RPBE//rev-vdW-DF2 gives SiHCl on Si-terminated RhSi(011) in the MnP structure, indexed with b < a < c (remark: the same calculation in rev-vdW-DF2 missed its lab check) a formation energy relative to SiH₄(g), HCl(g) and H₂(g) of -1.27 eV.
r2SCAN meta-GGA gives interstitial Au (Auᵢ) diffusion in TiSi₂ (Fddd) (c > b > a) a Bader charge on Au in the most stable configuration of -2.37 e, a m_Au, lowest-energy state of 0.0 μB, a defect-induced volume change upon relaxation, lowest-energy state of 29.4 Å3, a nearest gold-silicon separation in the lowest-energy state of 2.28 angstrom and a nearest gold-titanium separation in the lowest-energy state of 2.66 angstrom.
ωB97M-V/SMD//B3LYP-D4 with no outer waters predicts that the aqueous conversion of [Zr(H3SiO4)(OH)3(H2O)2] (distorted octahedral, singlet, ligand bound by 1 O, protonated at O ×3) to [Zr(H3SiO4)(OH)3(H2O)] (trigonal bipyramidal, singlet, ligand bound by 1 O, protonated at O ×3) (balanced by liquid water; ligand, in any protonation state: silicate) (remark: not checked against measurements) has a standard free energy change ΔG° at 25 °C of 11.6 kJ mol⁻¹.
r²SCAN+rVV10 gives a C atom (bonded to H and 2 C; one of 2 alike) of intact adsorbed CoCp(CO)2 on bare TiN(100) (coverage 0.86 per nm²) (remark: partly dissociated, with a bond stretched by over 18%) a carbon–hydrogen bond length of 1.08 angstrom, a minimum bond distance r_min(C–C) of 1.37 angstrom, a longest C-C bond distance of 1.44 angstrom and a height h above the top non-H atom of the adsorbate-free slab of 3.6 angstrom.
CCSD(T)//PBE0-D3(BJ) gives the gas-phase reaction CH2CHCHCHCCH → CHCCHCHCCH + H2 (remark: not checked against measurements) an enthalpy change for the reaction at 298 K of 182.2 kJ mol⁻¹.
RPBE//r²SCAN+rVV10 gives the etch step (*O)2SiF2 + HF(g) → (*O)SiF3 + *OH (HF breaking the Si-O back bond, with a neighbouring group of the surface as the proton's relay) on α-quartz SiO₂(0001) with 9.7 geminal OH groups per nm² (periodic surface cell, 1.44 nm² in area) (remark: r2SCAN+rVV10 missed its lab check on barriers; a higher saddle may lie on the way; the saddle covers only a later part of the step; the saddle covers only part of the step) a reverse reaction barrier of 0.76 eV.
DD-r²SCAN predicts that a substitutional Nb atom (Nb(Si)) in Si (M_tot = 0 μ_B at q = +1, M_tot = 1 μ_B at q = 0) has an offset ΔQ of the potential energy curve minima for charge states +1 and 0 of 9.42 amu^½ Å and a maximum atomic displacement between charge states +1 and 0 of 0.85 angstrom.
ωB97M-V without VV10//ωB97X-D3(BJ) predicts that gaseous IBr (name: iodine monobromide) (remark: not checked against measurements) has an average static electronic dipole polarizability of 8.47 Å3.
transition-state theory on optB88-vdW//r²SCAN+rVV10 gives the reaction Hf(MeCp)2Me(OMe) → C14H19HfO* + H* (by C-H scission; Hf(MeCp)2Me(OMe) = methoxo(methyl)bis(methylcyclopentadienyl)hafnium) at a full inhibitor layer of ethanol (bound by EtOH → C2H5O* + ½ H2; 5.7 per nm²), less one molecule per cell, on bare Ru(0001) surface (in-plane cell area 1.57 nm², pressure of the gas 10 Pa) (remark: not checked against measurements; an unconfirmed saddle; assumes that the H is carried off; the inhibitors move aside, over an unknown barrier; with estimated vibrations) a log10 of the net turnover frequency in s⁻¹ at 150 °C, neglecting competing reactions of -4.0, a log10 of the net turnover frequency in s⁻¹ at 250 °C, neglecting competing reactions of -4.1 and a log10 of the net turnover frequency in s⁻¹ at 350 °C, neglecting competing reactions of -4.1.
transition-state theory on rev-vdW-DF2//r²SCAN+rVV10 gives the reaction HfCl4 → HfCl3* + Cl* at a full inhibitor layer of butylphosphonic acid (bound by BuPO3H2 → PC4H10O3* + ½ H2; 5.9 per nm²) on bare Mo(110) surface (in-plane cell area 1.54 nm², pressure of the gas 10 Pa) (remark: not checked against measurements; a higher saddle may lie on the way; a product has no bond to the surface, and might desorb; an inhibitor lifts off the surface, over an unknown barrier; from a constrained structure, not a true saddle; includes a rearrangement of the surface; the inhibitors move aside, over an unknown barrier; the product can fall back, so it assumes a further step that takes 1 s; the top may be a constrained point on the way into the layer; with estimated vibrations) a log10 of the net turnover frequency in s⁻¹ at 150 °C, neglecting competing reactions of -14.8, a log10 of the net turnover frequency in s⁻¹ at 250 °C, neglecting competing reactions of -12.1 and a log10 of the net turnover frequency in s⁻¹ at 350 °C, neglecting competing reactions of -11.8.
ωB97M-V//ωB97X-D3(BJ) gives gaseous SnF2(NH2) (name: amidodifluorotin) (remark: a structure keeps a stray imaginary mode) a ΔE_relax (cation, neutral geometry → cation geometry) of -0.90 eV.
HSE06 hybrid DFT gives substitutional Na on the Mg site paired with an O vacancy (Na(Mg)–V(O)) in MgO (most stable geometry for each charge state) (remark: not checked against measurements) a lowest principal value of the defect elastic dipole, q = -1, Fermi energy at the valence-band maximum (expansion positive) of 6.4 eV, an intermediate principal value of the elastic dipole tensor (positive = expansive) for charge state -1, Fermi level at the VBM of 8.8 eV and a maximum eigenvalue of the elastic dipole tensor Pij for q = -1 and EF = E_VBM (positive = expansive) of 8.8 eV.
RPBE//rev-vdW-DF2 predicts that loss of one Cl atom from adsorbed Al(CH₃)ClI to the surface, forming Al(CH₃)I* and Cl*, on Al-terminated CuAl₂(001) (θ phase) (remark: this method puts whole depositions too far uphill) has a ΔE_rxn (species adsorbed separately) of 0.05 eV.
HSE06 on r²SCAN geometries gives Zn_Al at the (110) APB in AlAs (F4̄3m) (after in-plane rigid-body translation from the ideal configuration, in the -1 charge state) (remark: not checked against measurements; the reference site may not be converged) a ΔE_seg (site adjacent to the fault plane, nearest position, negative = segregation favored) of 0.114 eV and a minimum segregation energy among sites near the fault, negative if attractive of -0.064 eV.
ωB97M-V/SMD//B3LYP-D4 with no outer waters gives [Ru(C₆H₅O₇)(H₂O)₃] (solvent: water) (octahedral, doublet, ligand bound by 1 alcohol O and 2 carboxyl O, protonated at carboxyl O; ligand, in any protonation state: citrate) a Wiberg bond order from Ru to the ligand's alcohol O of 0.76, a Wiberg bond order, Ru–carboxyl O (minimum) of 0.43, a maximum Ru–O(carboxyl) Wiberg bond index (WBI) of 0.44, a minimum ruthenium–water Wiberg bond index of 0.26 and a maximum Ru–OH₂ Wiberg bond index of 0.29.
HSE06-D3(BJ)//r²SCAN+rVV10 gives the reaction O-[C3H9Si]* + Hf(NMe2)4 → O-Hf(NMe2)3* + [C3H9Si]NMe2 (Hf(NMe2)4 = tetrakis(dimethylamido)hafnium) at a full inhibitor layer of (dimethylamino)trimethylsilane (bound by SiMe3(NMe2) + H* → SiC3H9* + C2H7N; 2.5 per nm²) on amorphous HfO2 with 6.7 OH per nm² (1.19 nm² cell) (remark: not checked against measurements; one patch of a glass that a learned potential made; other bonds change too) a reaction energy from the separated reactants to the adsorbed products of -0.19 eV and a net reaction energy with reactants and products at infinite separation of -0.19 eV.
ωB97X-D3(BJ) predicts that gaseous IrCp(C2Me2)⁺ (doublet, cation of: (2-butyne)(cyclopentadienyl)iridium) has a Hirshfeld partial charge on iridium of 0.28 e, a Hirshfeld fragment charge of Cp of 0.43 e, a Hirshfeld charge on the 2-butyne ligand of 0.29 e, a Hirshfeld atomic spin population of iridium of 0.61, a cyclopentadienyl ligand spin population from Hirshfeld analysis of 0.24 and a Hirshfeld spin population on the 2-butyne ligand of 0.15.
r2SCAN meta-GGA gives an O atom (bonded to 3 Ga at 1.85 to 2.20 Å) in amorphous Ga-Zn oxide (Ga:Zn = 2:1) (defect-free, quenched sample 2) (remark: such values missed their lab check; a learned potential made the glass) an electric quadrupole coupling constant C_Q of the O-17 nucleus of 4.64 MHz and an asymmetry parameter of the nuclear quadrupole interaction of 0.55.
HSE06 on r²SCAN geometries predicts that an O atom (neighbours Zn at 1.92 Å (which has 4 O), Zn at 1.94 Å (4 O), In at 2.05 Å (3 O); 2.83 Å from the defect) at an O vacancy (charge +1; the missing O was bonded to 2 In and 2 Zn; nearest metals In at 1.8 Å, In at 2.3 Å, Zn at 2.5 Å, Zn at 2.9 Å and Zn at 2.9 Å) in amorphous oxide of In and Zn in the atomic ratio 1:3 (remark: not checked against measurements; a learned potential made the glass; it may ionize in a larger cell; this form is never the stable one in HSE06) has an isotropic hyperfine interaction constant of the ¹⁷O nucleus of -72.0 MHz, a principal ¹⁷O HFCC (smallest in magnitude) of -51.0 MHz, a ¹⁷O hyperfine tensor eigenvalue of second-largest magnitude of -52.0 MHz and a ¹⁷O hyperfine coupling Azz (largest-magnitude principal value) of -111 MHz.
HSE06-D3(BJ)//r²SCAN+rVV10 with a ωB97M-V cluster correction gives the etch step (*N)3Si(NH2) + HF(g) → (*N)2SiF(NH2) + *NH (HF breaking the Si-N back bond) on amorphous Si₃N₄ surface terminated with 4.3 NH₂ and 4.3 NH per nm² (surface Si with pre-reaction bonds to N of 1.72, 1.75, 1.77 and 1.77 Å, of which the 1.77 Å one breaks, lateral cell area 1.16 nm²) (remark: r2SCAN+rVV10 missed its lab check on barriers; a higher saddle may lie on the way; its edge-sharing tetrahedra may be unusually reactive; one patch of a glass that a learned potential made; one site of one small amorphous model; the saddle covers only a later part of the step; the saddle covers only part of the step; the surface is metastable, as it has a lower form) an Ea,rev of 2.15 eV.
r²SCAN-D4//ωB97X-D3(BJ) gives the gas-phase dissociative electron attachment e⁻ + HfI(NMe2) → HfI + NMe2⁻ (remark: not checked against measurements) a thermochemical threshold Eth(0 K) of 3.74 eV.
binary-encounter-Bethe (BEB) theory on Hartree-Fock orbitals with an ωB97M-V threshold predicts that gaseous WHF5 (name: pentafluorohydridotungsten) (remark: not checked against measurements; Hartree-Fock's electronic state may differ from DFT's) has a Maxwellian EII rate coefficient at kT_e = 2 eV of 1.7e-17 m³/s, a Maxwellian EII rate coefficient at kT_e = 3 eV of 2.6e-16 m³/s, a Maxwellian EII rate coefficient at kT_e = 5 eV of 3.2e-15 m³/s and a Maxwellian EII rate coefficient at kT_e = 10 eV of 2.9e-14 m³/s.
r2SCAN meta-GGA gives substitutional Se on the O site (Se(O)) in monoclinic Ga₂O₃ (charge state 0, at the O site coordinated by 3 Ga at 1.84–1.94 Å) a Bader partial charge q on one gallium atom lying 2.3 Å from the defect center of 1.73 e, an average Bader charge of 2 Ga atoms 2.4 Å from the defect center of 1.86 e, an average Bader charge of 2 O atoms 2.8 Å from the defect center of -1.30 e, an average Bader charge of 3 O atoms 2.9 Å from the defect center of -1.31 e, an average Bader charge of 2 Ga atoms 2.9 Å from the defect center of 1.90 e and a Bader partial charge q on one oxygen atom lying 3.1 Å from the defect center of -1.30 e.
a collision-limit estimate on CCSD(T)//PBE0-D3(BJ) gives the gas-phase reaction AsH2(OSiMe3) → AsH2 + OSiMe3 (remark: not checked against measurements) a common logarithm of an upper bound on the high-pressure-limit rate constant in s⁻¹ at 200 °C of -18.8, a common logarithm of an upper bound on the high-pressure-limit rate constant in s⁻¹ at 300 °C of -12.3 and a common logarithm of an upper bound on the high-pressure-limit rate constant in s⁻¹ at 400 °C of -7.7.